DFT results

We ran PET-OMAD-S (machine-learned potential) on tetragonal Ba₂PbSnO₆ (P4/mmm) ((001) in-plane biaxial strain of +3%, no out-of-plane cell relaxation) and found that its energy relative to the unstrained cell is 23.18 meV/atom and its mean in-plane stress, positive in tension is 7.603 GPa.